{"compound": "Fd-3m Ge(111) on C2/c LaNbO4(22-1)", "method": "r2SCAN+rVV10 with HSE06 band edges", "valence offset (film less substrate) [eV]": 3.67, "conduction offset (film less substrate) [eV]": -0.92}
{"compound": "P63mc AlN(10-10) on Ia-3 AgSbF6(100)", "method": "r2SCAN+rVV10 with HSE06 band edges", "valence offset (film less substrate) [eV]": 2.04, "conduction offset (film less substrate) [eV]": 4.34}
{"compound": "rhombohedral YOF(0001) with a cubic BN(110) overlayer", "method": "r2SCAN+rVV10 with HSE06 band edges", "valence offset (film less substrate) [eV]": 1.04, "conduction offset (film less substrate) [eV]": 0.17}
{"compound": "tetragonal ZnGa2Se4(100) with a cubic Rb3AuO(100) overlayer", "method": "r2SCAN+rVV10 with HSE06 band edges", "valence offset (film less substrate) [eV]": 1.08, "conduction offset (film less substrate) [eV]": -0.38}
{"compound": "cubic InP(110) with a cubic GaSb(110) overlayer", "method": "r2SCAN+rVV10 with HSE06 band edges", "valence offset (film less substrate) [eV]": 1.08, "conduction offset (film less substrate) [eV]": 0.31}
{"compound": "tetragonal InGaSb2(100) [zincblende (110)] with a tetragonal CuInTe2(110) overlayer", "method": "hybrid DFT (HSE06)", "remark": "not checked against measurements", "valence offset (film less substrate) [eV]": -0.35, "conduction offset (film less substrate) [eV]": 0.37}
{"compound": "I-42d AgInTe2(110) on P-4m2 HgCdTe2(112) [zincblende (110)], fit 3", "method": "r2SCAN+rVV10 with HSE06 band edges", "remark": "not checked against measurements", "valence offset (film less substrate) [eV]": 0.05, "conduction offset (film less substrate) [eV]": 0.41}
{"compound": "InSe(0001) [P-6m2] with an orthorhombic LaAsTe(100) overlayer", "method": "r2SCAN+rVV10 with HSE06 band edges", "valence offset (film less substrate) [eV]": 0.88, "conduction offset (film less substrate) [eV]": 0.23}
{"compound": "tetragonal InGaSb2(100) [zincblende (110)] with a cubic InSb(110) overlayer, lattice match 3", "method": "r2SCAN+rVV10 with dielectric-dependent hybrid r2SCAN band edges", "remark": "this method missed its lab check", "valence offset (film less substrate) [eV]": -0.05, "conduction offset (film less substrate) [eV]": -0.04}
{"compound": "Fm-3m Li3Sb(111) on P41212 TeO2(100)", "method": "r2SCAN+rVV10 with HSE06 band edges", "valence offset (film less substrate) [eV]": 3.22, "conduction offset (film less substrate) [eV]": 0.12}
{"compound": "tetragonal Ag2BaGeS4(100) with a trigonal Ge2As2Te5(0001) overlayer", "method": "r2SCAN+rVV10 with HSE06 band edges", "valence offset (film less substrate) [eV]": 0.76, "conduction offset (film less substrate) [eV]": -0.41}
{"compound": "tetragonal AgAlS2(101) with a tetragonal CuInS2(101) overlayer, lattice match 2", "method": "r2SCAN+rVV10", "remark": "this method missed its lab check", "valence offset (film less substrate) [eV]": 0.96, "conduction offset (film less substrate) [eV]": -1.21}
{"compound": "tetragonal BaHCl(001) with a tetragonal Ca4As2O(001) overlayer", "method": "r2SCAN+rVV10 with HSE06 band edges", "valence offset (film less substrate) [eV]": 2.08, "conduction offset (film less substrate) [eV]": -0.50}
{"compound": "tetragonal Sr2ZnN2(001) with a cubic RbMnF3(100) overlayer", "method": "r2SCAN+rVV10 with HSE06 band edges", "valence offset (film less substrate) [eV]": -2.44, "conduction offset (film less substrate) [eV]": 1.43}
{"compound": "orthorhombic LaYO3(100) with a hexagonal WSe2(0001) overlayer", "method": "r2SCAN+rVV10 with HSE06 band edges", "valence offset (film less substrate) [eV]": 1.37, "conduction offset (film less substrate) [eV]": -3.57}
{"compound": "Fm-3m PbSe(100) on F-43m CdTe(100)", "method": "r2SCAN+rVV10 with HSE06 band edges", "valence offset (film less substrate) [eV]": 0.60}